amorphous InGaZnO4 with an amorphous SiO2 overlayer (model #2), In atom (bonded to 4 O at 2.12 to 2.36 Å and 1 Si at 2.65 Å; 1.9 Å from the defect's centre; 1.1 Å into the amorphous InGaZnO4 from the interface) at an O vacancy (charge 0; 0.4 Å into the amorphous SiO2 from the interface) in a stack; HSE06 hybrid DFT (remark: one small model of the interface; includes a wider rearrangement of the stack); ground-state In partial charge from intrinsic atomic orbitals 0.84 e